| Formula | Symmetry | System | Method | Total magnetic moment per atom [Bohr magnetons per atom] |
|---|---|---|---|---|
| Ga1 In1 La6 Mn2 S14 | No. 143 | spins alternating (0001) planes | PBEsol | 0.0 |